r²SCAN+rVV10 gives Ba$_2$Ga$_5$Zn$_3$ [No. 115] an elongation of the equilibrium crystal habit of 1.04, a Wulff shape flatness of 1, a weighted surface energy of the Wulff shape of 0.90 J/m^2, a 5 nm particle formation energy of -0.257 eV/atom and a sphericity of the equilibrium crystal shape of 0.95.
r²SCAN predicts that Al$_5$CoMn [No. 123] has an elongation of the equilibrium crystal habit of 1, a Wulff shape flatness of 1.11, a fractional area of the dominant set of symmetry-equivalent faces on the Wulff polyhedron of 41 %, a weighted surface energy of the Wulff shape of 1.454 J/m^2, a 5 nm particle formation energy of -0.109 eV/atom and a sphericity of the equilibrium crystal shape of 0.96.
r²SCAN gives B$_2$Ir$_2$Y [No. 70] an elongation of the equilibrium crystal habit of 1.05, a Wulff shape flatness of 1.176, a fractional area of the dominant set of symmetry-equivalent faces on the Wulff polyhedron of 48 %, a weighted surface energy of the Wulff shape of 1.81 J/m^2, a 5 nm particle formation energy of -0.631 eV/atom and a sphericity of the equilibrium crystal shape of 0.94.
r²SCAN gives WC-type HfS [P-6m2] an elongation of the equilibrium crystal habit of 1, a Wulff shape flatness of 1.08, a fractional area of the dominant set of symmetry-equivalent faces on the Wulff polyhedron of 34 %, a weighted surface energy of the Wulff shape of 1.77 J/m^2, a 5 nm particle formation energy of -1.453 eV/atom and a sphericity of the equilibrium crystal shape of 0.96.
r²SCAN+rVV10 gives HgO$_4$W [No. 15] an elongation of the equilibrium crystal habit of 1.58, a Wulff shape flatness of 1.011, a fractional area of the dominant set of symmetry-equivalent faces on the Wulff polyhedron of 43 %, a weighted surface energy of the Wulff shape of 0.67 J/m^2, a 5 nm particle formation energy of -1.664 eV/atom and a sphericity of the equilibrium crystal shape of 0.89.
r²SCAN+rVV10 predicts that chalcopyrite As$_2$GeZn has an elongation of the equilibrium crystal habit of 1.02, a Wulff shape flatness of 1, a fractional area of the dominant set of symmetry-equivalent faces on the Wulff polyhedron of 26 %, a weighted surface energy of the Wulff shape of 0.89 J/m^2, a 5 nm particle formation energy of -0.061 eV/atom and a sphericity of the equilibrium crystal shape of 0.96.
r²SCAN gives Na$_2$Mn$_2$C$_{12}$O$_{12}$·2H$_2$O [No. 14] an elongation of the equilibrium crystal habit of 1.45, a Wulff shape flatness of 1.337, a fractional area of the dominant set of symmetry-equivalent faces on the Wulff polyhedron of 37 %, a weighted surface energy of the Wulff shape of 0.37 J/m^2, a 5 nm particle formation energy of -1.051 eV/atom and a sphericity of the equilibrium crystal shape of 0.87.
r²SCAN predicts that Ca4Ir3O10 [P21/c] has an elongation of the equilibrium crystal habit of 1.02, a Wulff shape flatness of 1.17, a weighted surface energy of the Wulff shape of 0.981 J/m^2, a 5 nm particle formation energy of -1.845 eV/atom and a sphericity of the equilibrium crystal shape of 0.94.
r²SCAN+rVV10 predicts that SbSc$_5$Te$_5$ [No. 12] has an elongation of the equilibrium crystal habit of 1.05, a Wulff shape flatness of 1.12, a fractional area of the dominant set of symmetry-equivalent faces on the Wulff polyhedron of 36 %, a weighted surface energy of the Wulff shape of 0.565 J/m^2, a 5 nm particle formation energy of -1.229 eV/atom and a sphericity of the equilibrium crystal shape of 0.82.
r²SCAN+rVV10 gives Hf3B4 [Immm] an elongation of the equilibrium crystal habit of 1.01, a Wulff shape flatness of 1.28, a fractional area of the dominant set of symmetry-equivalent faces on the Wulff polyhedron of 43 %, a weighted surface energy of the Wulff shape of 2.98 J/m^2, a 5 nm particle formation energy of -0.653 eV/atom and a sphericity of the equilibrium crystal shape of 0.92.
r²SCAN+rVV10 gives S$_3$Sr$_2$Zn [No. 62] an elongation of the equilibrium crystal habit of 1.04, a Wulff shape flatness of 1.04, a fractional area of the dominant set of symmetry-equivalent faces on the Wulff polyhedron of 28 %, a weighted surface energy of the Wulff shape of 0.71 J/m^2, a 5 nm particle formation energy of -1.823 eV/atom and a sphericity of the equilibrium crystal shape of 0.92.
r²SCAN predicts that theta-Ni$_2$Si [No. 194] has an elongation of the equilibrium crystal habit of 1.01, a Wulff shape flatness of 1, a fractional area of the dominant set of symmetry-equivalent faces on the Wulff polyhedron of 38 %, a weighted surface energy of the Wulff shape of 1.93 J/m^2, a 5 nm particle formation energy of -0.318 eV/atom and a sphericity of the equilibrium crystal shape of 0.96.
r²SCAN+D4 predicts that Ta$_2$Te$_3$ [No. 12] has an elongation of the equilibrium crystal habit of 1.19, a Wulff shape flatness of 4.51, a fractional area of the dominant set of symmetry-equivalent faces on the Wulff polyhedron of 69 %, a weighted surface energy of the Wulff shape of 0.32 J/m^2, a 5 nm particle formation energy of -0.321 eV/atom and a sphericity of the equilibrium crystal shape of 0.62.
r²SCAN+rVV10 predicts that tetragonal S$_2$Si (remark: with most of the surface rearranged) has an elongation of the equilibrium crystal habit of 1.14, a Wulff shape flatness of 1, a fractional area of the dominant set of symmetry-equivalent faces on the Wulff polyhedron of 54 %, a weighted surface energy of the Wulff shape of 0.821 J/m^2, a 5 nm particle formation energy of -0.605 eV/atom and a sphericity of the equilibrium crystal shape of 0.94.
r²SCAN+rVV10 predicts that BaLi$_{10}$Mg$_2$ [No. 69] has an elongation of the equilibrium crystal habit of 1.04, a Wulff shape flatness of 1.02, a weighted surface energy of the Wulff shape of 0.53 J/m^2, a 5 nm particle formation energy of 0.109 eV/atom and a sphericity of the equilibrium crystal shape of 0.97.
r²SCAN gives CrNi$_6$Sn [No. 123] an elongation of the equilibrium crystal habit of 1, a Wulff shape flatness of 1.12, a weighted surface energy of the Wulff shape of 1.92 J/m^2, a 5 nm particle formation energy of 0.144 eV/atom and a sphericity of the equilibrium crystal shape of 0.93.
r²SCAN predicts that alpha-Sr2VO4 [I4/mmm] has an elongation of the equilibrium crystal habit of 1, a Wulff shape flatness of 1.27, a weighted surface energy of the Wulff shape of 0.94 J/m^2, a 5 nm particle formation energy of -2.942 eV/atom and a sphericity of the equilibrium crystal shape of 0.91.
r²SCAN predicts that Ca$_3$Ga$_4$Ni$_4$ [No. 217] has an elongation of the equilibrium crystal habit of 1, a Wulff shape flatness of 1, a weighted surface energy of the Wulff shape of 1.27 J/m^2, a 5 nm particle formation energy of -0.335 eV/atom, a sphericity of the equilibrium crystal shape of 0.98 and an area fraction of {100} facets in the Wulff shape of 0.0 %.
r²SCAN predicts that B$_2$Be$_2$Nb$_3$ [No. 71] has an elongation of the equilibrium crystal habit of 1.02, a Wulff shape flatness of 1.05, a fractional area of the dominant set of symmetry-equivalent faces on the Wulff polyhedron of 36 %, a weighted surface energy of the Wulff shape of 3.216 J/m^2, a 5 nm particle formation energy of -0.324 eV/atom and a sphericity of the equilibrium crystal shape of 0.95.
r²SCAN+rVV10 gives Pd$_2$SnSr$_2$ [No. 15] an elongation of the equilibrium crystal habit of 1.01, a Wulff shape flatness of 1.03, a fractional area of the dominant set of symmetry-equivalent faces on the Wulff polyhedron of 19 %, a weighted surface energy of the Wulff shape of 0.889 J/m^2, a 5 nm particle formation energy of -0.584 eV/atom and a sphericity of the equilibrium crystal shape of 0.96.
r²SCAN+rVV10 predicts that Sb$_2$Sn$_2$Te$_5$ [No. 164] has an elongation of the equilibrium crystal habit of 1, a Wulff shape flatness of 2.14, a fractional area of the dominant set of symmetry-equivalent faces on the Wulff polyhedron of 51 %, a weighted surface energy of the Wulff shape of 0.27 J/m^2, a 5 nm particle formation energy of -0.120 eV/atom and a sphericity of the equilibrium crystal shape of 0.82.
r²SCAN predicts that OSc$_4$Zr [No. 15] has an elongation of the equilibrium crystal habit of 1.09, a Wulff shape flatness of 1.021, a fractional area of the dominant set of symmetry-equivalent faces on the Wulff polyhedron of 26 %, a weighted surface energy of the Wulff shape of 1.35 J/m^2, a 5 nm particle formation energy of -0.839 eV/atom and a sphericity of the equilibrium crystal shape of 0.95.
r²SCAN predicts that Sr3ScCrO6 [R-3c] has an elongation of the equilibrium crystal habit of 1.36, a Wulff shape flatness of 1, a fractional area of the dominant set of symmetry-equivalent faces on the Wulff polyhedron of 47 %, a weighted surface energy of the Wulff shape of 1.247 J/m^2, a 5 nm particle formation energy of -3.014 eV/atom and a sphericity of the equilibrium crystal shape of 0.93.
r²SCAN+rVV10 gives Mg$_2$PtY [No. 63] an elongation of the equilibrium crystal habit of 1.06, a Wulff shape flatness of 1.019, a fractional area of the dominant set of symmetry-equivalent faces on the Wulff polyhedron of 18 %, a weighted surface energy of the Wulff shape of 1.24 J/m^2, a 5 nm particle formation energy of -0.529 eV/atom and a sphericity of the equilibrium crystal shape of 0.96.